* non-crystalline InGaZnO$_{4}$ formed by cooling at 270 kelvin per picosecond, O atom (neighbours Zn at 1.91 Å (which has 4 O), Zn at 1.92 Å (4 O), Zn at 1.97 Å (4 O), Zn at 2.08 Å (4 O)), no defects, quench #2, broadening = 1 eV, energy calibrated to expt. ZnO peak: r²SCAN with a full core hole (remark: not checked against measurements; a learned potential made the glass) O K-edge XANES peak height (absolute cross section, peak 1 of 3) 1.41 Mb, σ$_{abs}$ at O K-edge peak 2 of 3 0.74 Mb, O K-edge XANES intensity at the top of peak 3 of 3 (as a cross section) 0.53 Mb
* amorphous In-Ga-Zn oxide (In:Ga:Zn = 4:1:1), O atom (neighbours Ga at 1.86 Å (which has 4 O), Zn at 2.03 Å (4 O), Zn at 2.07 Å (4 O), In at 2.30 Å (4 O); 2.62 Å from the defect) at an O vacancy (charge 0; the missing O was bonded to 1 In, 1 Ga and 2 Zn; nearest metals Ga at 1.6 Å, In at 1.7 Å, Zn at 2.4 Å, Zn at 2.5 Å and Zn at 3.5 Å), 1 eV broadening, energy scale calibrated to ZnO's measured peak: LAK with a full core hole on r²SCAN geometries (remark: not checked against measurements; a learned potential made the glass) O K-edge XANES peak height (absolute cross section, peak 1 of 2) 1.14 Mb, σ$_{abs}$ at O K-edge peak 2 of 2 0.98 Mb
* amorphous In-Ga-Zn-O (In:Ga:Zn = 1:3:6), O atom (neighbours Ga at 1.86 Å (which has 4 O), Zn at 1.95 Å (4 O), Zn at 2.00 Å (3 O), Zn at 2.24 Å (4 O); 2.69 Å from the defect) at an O vacancy (charge 0; the missing O was bonded to 4 Zn; nearest metals Zn at 1.6 Å, Zn at 1.7 Å, Zn at 1.8 Å, Zn at 1.9 Å and Zn at 2.7 Å), broadened by 1 eV, energy scale aligned to the experimental peak of ZnO: LAK with a full core hole on r²SCAN geometries (remark: not checked against measurements; a learned potential made the glass) O K-edge XANES peak height (absolute cross section, peak 1 of 3) 1.26 Mb, σ$_{abs}$ at O K-edge peak 2 of 3 0.75 Mb, O K-edge XANES intensity at the top of peak 3 of 3 (as a cross section) 0.47 Mb
* amorphous indium-gallium oxide (1:1 In:Ga), O atom (neighbours Ga at 1.83 Å (which has 4 O), Ga at 1.83 Å (4 O), In at 2.27 Å (6 O)), no defects, quench #3, broadening = 1 eV, energy calibrated to expt. ZnO peak: r²SCAN with a full core hole (remark: not checked against measurements; a learned potential made the glass) O K-edge XANES peak height (absolute cross section, peak 1 of 3) 1.03 Mb, σ$_{abs}$ at O K-edge peak 2 of 3 0.79 Mb, O K-edge XANES intensity at the top of peak 3 of 3 (as a cross section) 0.85 Mb
* amorphous In-Ga-Zn-O (In:Ga:Zn = 1:2:1), O atom (neighbours In at 2.05 Å (which has 6 O), In at 2.10 Å (5 O), In at 2.19 Å (6 O), In at 2.28 Å (5 O)), no defects, quench #3, broadening = 1 eV, energy calibrated to expt. ZnO peak: r²SCAN with a full core hole (remark: not checked against measurements; a learned potential made the glass) O K-edge XANES peak height (absolute cross section, peak 1 of 3) 1.23 Mb, σ$_{abs}$ at O K-edge peak 2 of 3 0.68 Mb, O K-edge XANES intensity at the top of peak 3 of 3 (as a cross section) 0.72 Mb
* amorphous indium-gallium oxide (3:1 In:Ga), O atom (neighbours Ga at 1.81 Å (which has 5 O), In at 2.08 Å (5 O), In at 2.09 Å (6 O)), no defects, quench #1, broadening = 1 eV, energy calibrated to expt. ZnO peak: r²SCAN with half a core hole (remark: not checked against measurements; a learned potential made the glass) O K-edge XANES peak height (absolute cross section, peak 1 of 4) 0.94 Mb, σ$_{abs}$ at O K-edge peak 2 of 4 0.91 Mb, O K-edge XANES intensity at the top of peak 3 of 4 (as a cross section) 0.98 Mb, O K-edge XAS intensity at the top of peak 4 of 4 (as a cross section) 0.69 Mb
* amorphous In-Ga-Zn-O (In:Ga:Zn = 3:1:2), O atom (neighbours Ga at 1.84 Å (which has 4 O), Zn at 1.95 Å (5 O), Zn at 2.04 Å (4 O), In at 2.15 Å (6 O)), quenched structure 2 without defects, reorganized into a lower-energy form, spectrum broadened by 1 eV, energy scale aligned using the measured ZnO peak: r²SCAN with half a core hole (remark: not checked against measurements; a learned potential made the glass) O K-edge XANES peak height (absolute cross section, peak 1 of 4) 1.28 Mb, σ$_{abs}$ at O K-edge peak 2 of 4 0.89 Mb, O K-edge XANES intensity at the top of peak 3 of 4 (as a cross section) 0.84 Mb, O K-edge XAS intensity at the top of peak 4 of 4 (as a cross section) 0.60 Mb
* amorphous In-Ga-Zn-O (In:Ga:Zn = 4:2:3), O atom (neighbours Ga at 1.88 Å (which has 5 O), Zn at 1.93 Å (4 O), In at 2.11 Å (6 O)), no defects, quench #3, broadening = 1 eV, energy calibrated to expt. ZnO peak: r²SCAN with half a core hole (remark: not checked against measurements; a learned potential made the glass) O K-edge XANES peak height (absolute cross section, peak 1 of 3) 0.89 Mb, σ$_{abs}$ at O K-edge peak 2 of 3 0.86 Mb, O K-edge XANES intensity at the top of peak 3 of 3 (as a cross section) 0.70 Mb
* amorphous In-Ga-Zn-O (In:Ga:Zn = 1:3:2), O atom (neighbours Ga at 1.86 Å (which has 4 O), Ga at 1.88 Å (4 O), Ga at 1.89 Å (4 O)), no defects, quench #4, broadening = 1 eV, energy calibrated to expt. ZnO peak: LAK with a full core hole on r²SCAN geometries (remark: not checked against measurements; a learned potential made the glass) O K-edge XANES peak height (absolute cross section, peak 1 of 2) 1.11 Mb, σ$_{abs}$ at O K-edge peak 2 of 2 1.32 Mb